Calculations on BaZrO3 (perovskite, 8 f.u. cell, 1 Ca in place of Ba) (stress-free, space group Pm, pseudocubic axes a ≤ b ≤ c, single domain at 0 K and fixed strain) with DFT (LDA) (remark: the same calculation in r2SCAN+rVV10 missed its lab check; the cell is polar, so this may be a frozen ferroelectric's response) yield an orientationally averaged static dielectric constant of 43.5, a static dielectric constant along a of 44.6, a static relative permittivity along the b axis of 46.3 and a c-axis static dielectric constant of 39.6.
With r2SCAN+rVV10 with PBEsol's Born charges and ε∞, we obtain for anatase TiO2 with 3 Sc for Ti and 1 interstitial Sc in 16 formula units (lowest arrangement found, stress-free, space group P1, the ideal anatase cell's axes a ≤ b, single domain at 0 K and fixed strain) (remark: this method missed its lab check; the cell is polar, so this may be a frozen ferroelectric's response) an orientationally averaged static dielectric constant of 61.1, a static dielectric constant along a of 85.6, a static relative permittivity along the b axis of 75.1 and a c-axis static dielectric constant of 22.6.
With r2SCAN+rVV10, we obtain for polar o-ZrO2 co-doped on the cation sublattice with La (3.12%) and Nb (3.12%) (fully relaxed, single Zr30LaNbO64 SQS) a mean strain-clamped static permittivity, electronic plus ionic of 26.3, a static relative permittivity ε_r along the long axis a at constant strain of 22.2, an ε_22^S (static) of 28.3 and an ε_c at fixed strain (static, polar axis) of 28.3.
With DFT (r2SCAN), we obtain for monoclinic (P21/c) HfO2 (clamped to the polar phase's (001) plane at +3% biaxial strain, in its own lowest orientation) (remark: not checked against measurements) a mean strain-clamped static permittivity, electronic plus ionic of 18.1, a low-frequency clamped dielectric constant normal to the film, long and twofold axes in-plane of 20.1, a ⟨ε_∞⟩ of 4.53, a smallest principal component of the clamped static dielectric tensor of 15.4, an intermediate principal static dielectric constant (strain-clamped) of 18.8 and a maximum principal value of the clamped static dielectric tensor (constant strain) of 20.2.
With DFT (PBEsol), we obtain for scandium- and tantalum-doped TiO2 anatase (1 Sc and 1 Ta in place of titanium in 16 formula units) (lowest arrangement found, stress-free, space group Pmm2, the ideal anatase cell's axes a ≤ b, single domain at 0 K and fixed strain) (remark: the same calculation in r2SCAN+rVV10 missed its lab check) an orientationally averaged static dielectric constant of 61.0, a static dielectric constant along a of 88.5, a static relative permittivity along the b axis of 68.2 and a c-axis static dielectric constant of 26.3.
With DFT (LDA), we obtain for Pca2₁ ZrO2:N (3.12% anion-site substitution, 1.56% of O sites vacant for charge compensation) ((111) thin film biaxially strained by +2%, Zr32O61N2 simulation cell) (remark: not checked against measurements) a mean strain-clamped static permittivity, electronic plus ionic of 26.9, an out-of-plane static dielectric constant at fixed strain of 26.7, a ⟨ε_∞⟩ of 5.59, a static relative permittivity ε_r along the long axis a at constant strain of 22.7, an ε_22^S (static) of 28.6 and an ε_c at fixed strain (static, polar axis) of 29.5.
Calculations on Pca2₁ HfO2 with 6.25% Ce on the cation sites ((001) film, +1% biaxial strain, one Hf30Ce2O64 SQS) with DFT (r2SCAN) (remark: not checked against measurements) yield a mean strain-clamped static permittivity, electronic plus ionic of 24.1, an out-of-plane static dielectric constant at fixed strain of 24.6, a ⟨ε_∞⟩ of 4.85, a static relative permittivity ε_r along the long axis a at constant strain of 20.9, an ε_22^S (static) of 26.8 and an ε_c at fixed strain (static, polar axis) of 24.6.
Calculations on Pca2₁ Hf0.5Zr0.5O2 with 6.25% Ce on the cation sites ((111) film, 0% biaxial strain, one Hf15Zr15Ce2O64 SQS) with DFT (LDA) (remark: not checked against measurements) yield a mean strain-clamped static permittivity, electronic plus ionic of 24.1, an out-of-plane static dielectric constant at fixed strain of 24.2, a ⟨ε_∞⟩ of 5.50, a static relative permittivity ε_r along the long axis a at constant strain of 21.1, an ε_22^S (static) of 26.2 and an ε_c at fixed strain (static, polar axis) of 24.9.
With r2SCAN+rVV10, we obtain for monoclinic (P21/c) ZrO2 with In on 12.5% of the cation sites and compensating vacancies on 3.12% of the O sites (stress-free, one quasi-random Zr28In4O62 cell) a mean strain-clamped static permittivity, electronic plus ionic of 18.7, a smallest principal component of the clamped static dielectric tensor of 16.1, an intermediate principal static dielectric constant (strain-clamped) of 19.1 and a maximum principal value of the clamped static dielectric tensor (constant strain) of 20.8.
Calculations on rutile TiO2 with 4 interstitial H and 1 Ti vacancy in 8 formula units (lowest arrangement found, stress-free, space group P1, the ideal rutile cell's axes a ≤ b, single domain at 0 K and fixed strain) with DFT (LDA) (remark: the same calculation in r2SCAN+rVV10 missed its lab check; undoped rutile TiO2 comes out much too soft) yield an orientationally averaged static dielectric constant of 74.8, a static dielectric constant along a of 72.4, a static relative permittivity along the b axis of 83.3 and a c-axis static dielectric constant of 68.7.
With r2SCAN+rVV10, we obtain for Mg-doped m-HfO2 (P21/c), 3.12 cat% Mg, with 1.56% compensating O vacancies (polar-phase (111) in-plane lattice, ε_∥ = +3%, this phase in its lowest-energy epitaxial orientation, single quasirandom Hf31MgO63 supercell) (remark: not checked against measurements) a mean strain-clamped static permittivity, electronic plus ionic of 18.2, a strain-clamped static relative permittivity normal to the film, long axis at about 55° and twofold axis at about 55° to the normal, which lies in the obtuse angle of 18.8, a ⟨ε_∞⟩ of 4.62, a smallest principal component of the clamped static dielectric tensor of 15.1, an intermediate principal static dielectric constant (strain-clamped) of 19.1 and a maximum principal value of the clamped static dielectric tensor (constant strain) of 20.5.
With r2SCAN+rVV10 with PBEsol's Born charges and ε∞, we obtain for rutile-structured TiO2 with Ti-site Sn substitution (2 in 8 f.u.) (one quasi-random cell, stress-free, space group P1, the ideal rutile cell's axes a ≤ b, single domain at 0 K and fixed strain) (remark: this method missed its lab check; functionals disagree on how polar it is; the cell is polar, so this may be a frozen ferroelectric's response; undoped rutile TiO2 comes out much too soft) an orientationally averaged static dielectric constant of 134, a static dielectric constant along a of 158, a static relative permittivity along the b axis of 180 and a c-axis static dielectric constant of 63.9.
With r2SCAN+rVV10, we obtain for Al–Sc co-doped polar o-phase Hf0.5Zr0.5O2 (Pca2_1) with Al on 3.12% and Sc on 3.12% of cation sites, compensated by vacancies on 1.56% of O sites (fully relaxed, single Hf15Zr15AlScO63 SQS) a mean strain-clamped static permittivity, electronic plus ionic of 23.1, a static relative permittivity ε_r along the long axis a at constant strain of 19.4, an ε_22^S (static) of 24.5 and an ε_c at fixed strain (static, polar axis) of 25.4.
With r2SCAN+rVV10, we obtain for 6.25 cat.% Si-doped tetragonal HfO2 (P42/nmc) with 1.56% uncompensated O vacancies per O site (fully relaxed, single Hf30Si2O63 SQS) (remark: this method missed its lab check; the tetragonal cell is distorted, and is tetragonal only on average) a mean strain-clamped static permittivity, electronic plus ionic of 40.3, a smallest principal component of the clamped static dielectric tensor of 19.2, an intermediate principal static dielectric constant (strain-clamped) of 40.8 and a maximum principal value of the clamped static dielectric tensor (constant strain) of 60.9.
Calculations on charge-compensated Gd-doped tetragonal ZrO2 (P42/nmc) with Gd on 6.25% of cation sites and vacancies on 1.56% of O sites (polar-phase (111) in-plane lattice, ε_∥ = -3%, this phase in its lowest-energy epitaxial orientation, single quasirandom Zr30Gd2O63 supercell) with DFT (LDA) (remark: the same calculation in r2SCAN+rVV10 missed its lab check) yield a mean strain-clamped static permittivity, electronic plus ionic of 29.5, a static permittivity normal to the film at fixed strain, with its fourfold axis at about 55° to the film's normal of 31.5, a smallest principal component of the clamped static dielectric tensor of 21.4, an intermediate principal static dielectric constant (strain-clamped) of 32.4 and a maximum principal value of the clamped static dielectric tensor (constant strain) of 34.7.
With DFT (r2SCAN), we obtain for polar orthorhombic (Pca21) Hf0.5Zr0.5O2 with Ga on 6.25% of the cation sites and compensating vacancies on 1.56% of the O sites (fully relaxed, single Hf15Zr15Ga2O63 SQS) a mean strain-clamped static permittivity, electronic plus ionic of 25.3, a static relative permittivity ε_r along the long axis a at constant strain of 20.6, an ε_22^S (static) of 26.4 and an ε_c at fixed strain (static, polar axis) of 28.9.
With DFT (LDA), we obtain for monoclinic (P21/c) ZrO2 with Sc on 6.25% of the cation sites and compensating vacancies on 1.56% of the O sites (clamped to the polar phase's (001) plane at -3% biaxial strain, in its own lowest orientation, one quasi-random Zr30Sc2O63 cell) (remark: not checked against measurements) a mean strain-clamped static permittivity, electronic plus ionic of 18.0, a clamped out-of-plane static dielectric constant with the long axis normal to the film and the 2-fold axis in-plane of 15.7, a ⟨ε_∞⟩ of 5.29, a smallest principal component of the clamped static dielectric tensor of 15.6, an intermediate principal static dielectric constant (strain-clamped) of 18.7 and a maximum principal value of the clamped static dielectric tensor (constant strain) of 19.8.
With DFT (r2SCAN), we obtain for polar orthorhombic (Pca21) HfO2 with Ba on 3.12% of the cation sites and compensating vacancies on 1.56% of the O sites ((001) film, 0% biaxial strain, one Hf31BaO63 SQS) (remark: not checked against measurements) a mean strain-clamped static permittivity, electronic plus ionic of 22.0, an out-of-plane static dielectric constant at fixed strain of 23.0, a ⟨ε_∞⟩ of 4.69, a static relative permittivity ε_r along the long axis a at constant strain of 19.8, an ε_22^S (static) of 23.2 and an ε_c at fixed strain (static, polar axis) of 23.0.
With DFT (PBEsol), we obtain for polar o-ZrO2 co-doped on the cation sublattice with La (6.25%) and Nb (6.25%) (fully relaxed, single Zr28La2Nb2O64 SQS) a mean strain-clamped static permittivity, electronic plus ionic of 29.1, a static relative permittivity ε_r along the long axis a at constant strain of 24.4, an ε_22^S (static) of 32.0 and an ε_c at fixed strain (static, polar axis) of 30.9.
With DFT (LDA), we obtain for Sm-doped m-ZrO2 (P21/c), 12.5 cat% Sm, with 3.12% compensating O vacancies (fully relaxed, single Zr28Sm4O62 SQS) a mean strain-clamped static permittivity, electronic plus ionic of 19.4, a smallest principal component of the clamped static dielectric tensor of 16.6, an intermediate principal static dielectric constant (strain-clamped) of 19.9 and a maximum principal value of the clamped static dielectric tensor (constant strain) of 21.6.
Calculations on LaAlO3 perovskite ((001) film at +1% biaxial strain, space group Imma, pseudocubic axes a ≤ b, single domain at 0 K and fixed strain) with DFT (LDA) (remark: not checked against measurements) yield an orientationally averaged static dielectric constant of 26.5, a static out-of-plane permittivity of 24.2, a static dielectric constant along a of 27.6, a static relative permittivity along the b axis of 27.6 and a c-axis static dielectric constant of 24.2.
With DFT (LDA), we obtain for tetragonal (P42/nmc) Hf0.5Zr0.5O2 co-doped with 12.5 at.% La and 6.25 at.% W (cation basis) (fully relaxed, single Hf13Zr13La4W2O64 SQS) (remark: the same calculation in r2SCAN+rVV10 missed its lab check; the tetragonal cell is distorted, and is tetragonal only on average) a mean strain-clamped static permittivity, electronic plus ionic of 38.3, a smallest principal component of the clamped static dielectric tensor of 22.8, an intermediate principal static dielectric constant (strain-clamped) of 34.8 and a maximum principal value of the clamped static dielectric tensor (constant strain) of 57.2.
Calculations on monoclinic ZrO2, space group P21/c, with Al on 12.5% and Nb on 12.5% of cation sites (fully relaxed, single Zr24Al4Nb4O64 SQS) with DFT (LDA) yield a mean strain-clamped static permittivity, electronic plus ionic of 20.5, a smallest principal component of the clamped static dielectric tensor of 16.9, an intermediate principal static dielectric constant (strain-clamped) of 21.5 and a maximum principal value of the clamped static dielectric tensor (constant strain) of 23.2.
Calculations on ZrO2 with the monoclinic P21/c structure and 9.38% cationic substitution by Ti (fully relaxed, single Zr29Ti3O64 SQS) with DFT (r2SCAN) yield a mean strain-clamped static permittivity, electronic plus ionic of 21.8, a smallest principal component of the clamped static dielectric tensor of 17.1, an intermediate principal static dielectric constant (strain-clamped) of 22.7 and a maximum principal value of the clamped static dielectric tensor (constant strain) of 25.5.
With DFT (PBEsol), we obtain for perovskite SrTiO3 ((110) film at +0.5% biaxial strain, space group Cc, pseudocubic axes a ≤ b, single domain at 0 K and fixed strain) (remark: the same calculation in r2SCAN+rVV10 missed its lab check; a very soft mode makes the permittivity uncertain normal to the film; functionals disagree over twofold along one direction; functionals disagree on how polar it is; the cell is polar, so this may be a frozen ferroelectric's response; omits the quantum motion that keeps real SrTiO3 non-polar) an orientationally averaged static dielectric constant of 220, a static out-of-plane permittivity of 214, a static dielectric constant along a of 255, a static relative permittivity along the b axis of 261 and a c-axis static dielectric constant of 146.
With DFT (LDA), we obtain for tetragonal (P42/nmc) ZrO2 with In on 3.12% of the cation sites and Nb on 3.12% of the cation sites (stress-free, one quasi-random Zr30InNbO64 cell) (remark: the same calculation in r2SCAN+rVV10 missed its lab check) a mean strain-clamped static permittivity, electronic plus ionic of 43.1, a smallest principal component of the clamped static dielectric tensor of 20.2, an intermediate principal static dielectric constant (strain-clamped) of 54.0 and a maximum principal value of the clamped static dielectric tensor (constant strain) of 55.1.
With DFT (r2SCAN), we obtain for monoclinic (P21/c) HfO2 with uncompensated vacancies on 1.56% of the O sites (clamped to the polar phase's (111) plane at -2% biaxial strain, in its own lowest orientation, Hf32O63 cell) (remark: not checked against measurements; the monoclinic phase is strongly distorted) a mean strain-clamped static permittivity, electronic plus ionic of 20.2, a static permittivity normal to the film at fixed strain, with its long axis at about 55° to the film's normal, its twofold axis at about 55° to the film's normal and the normal within its acute angle of 19.3, a ⟨ε_∞⟩ of 4.68, a smallest principal component of the clamped static dielectric tensor of 14.6, an intermediate principal static dielectric constant (strain-clamped) of 19.8 and a maximum principal value of the clamped static dielectric tensor (constant strain) of 26.1.
Calculations on tetragonal (P42/nmc) ZrO2 doped with 12.5 cation% Si clustered on neighboring cation sites (fully relaxed Zr28Si4O64 supercell) with hybrid DFT (HSE06) (remark: the same calculation in r2SCAN+rVV10 missed its lab check; the tetragonal cell is distorted, and is tetragonal only on average) yield a mean strain-clamped static permittivity, electronic plus ionic of 31.7, a smallest principal component of the clamped static dielectric tensor of 20.3, an intermediate principal static dielectric constant (strain-clamped) of 34.4 and a maximum principal value of the clamped static dielectric tensor (constant strain) of 40.3.
With DFT (LDA), we obtain for tetragonal (P42/nmc) HfO2 co-doped with 6.25 at.% Y and 6.25 at.% Nb (cation basis) (fully relaxed, single Hf28Y2Nb2O64 SQS) (remark: the same calculation in r2SCAN+rVV10 missed its lab check; the cell is held, and may deform if free) a mean strain-clamped static permittivity, electronic plus ionic of 44.9, a smallest principal component of the clamped static dielectric tensor of 21.5, an intermediate principal static dielectric constant (strain-clamped) of 48.3 and a maximum principal value of the clamped static dielectric tensor (constant strain) of 64.9.
Calculations on aluminum-doped TiO2 anatase (2 Al in place of titanium and 1 vacant oxygen site in 8 formula units) (lowest arrangement found, (101) film at +2% biaxial strain, space group P-1, the ideal anatase cell's axes, single domain at 0 K and fixed strain) with DFT (PBEsol) (remark: the same calculation in r2SCAN+rVV10 missed its lab check; for one orientation of the dopants) yield an orientationally averaged static dielectric constant of 19.5, a static out-of-plane permittivity of 15.3, a static dielectric constant along a of 16.1, a static relative permittivity along the b axis of 23.8 and a c-axis static dielectric constant of 18.7.
With r2SCAN+rVV10 with PBEsol's Born charges and ε∞, we obtain for rutile-structured TiO2 with Ti-site Ge substitution (4 in 8 f.u.) (single SQS, relaxed to zero stress, space group Cm, ideal rutile axes a ≤ b, single domain, 0 K, constant strain) (remark: this method missed its lab check; the cell is polar, so this may be a frozen ferroelectric's response; undoped rutile TiO2 comes out much too soft) an orientationally averaged static dielectric constant of 56.5, a static dielectric constant along a of 66.6, a static relative permittivity along the b axis of 66.6 and a c-axis static dielectric constant of 36.2.
With DFT (LDA), we obtain for rutile TiO2–SiO2 with (101) superlattice ordering (layers alternately 2 and 1 cation planes thick, stress-free, space group P21/c, axes in the ideal rutile setting, mechanically clamped single-domain response at 0 K) (remark: the same calculation in r2SCAN+rVV10 missed its lab check; undoped rutile TiO2 comes out much too soft) an orientationally averaged static dielectric constant of 36.8, a static dielectric constant along the stacking direction of 35.5, a static dielectric constant along a of 32.3, a static relative permittivity along the b axis of 44.4 and a c-axis static dielectric constant of 33.6.